Calculated properties

According to MEAM (force field), L12-ordered Fe3Pt (+3% biaxial strain parallel to (111)) has a softest optical mode frequency at q = 0 (negative if unstable) of 130.1 1/cm.